Computed values

With ωB97X-D3(BJ), we obtain for gaseous MnBr3⁺ (sextet, rearranged, cation of: manganese tribromide) a minimum interatomic separation between Mn and Br of 2.258 Å.